With DFT-HSE06, we obtain for a neutral missing N atom (Va_N) (next to 3 Cr and 3 V) in CrV₂WN₄ in P6̄m2, No. 187 (32-atom cell) a density of states within about 0.4 eV of the Fermi energy of 0.262 states/eV per atom.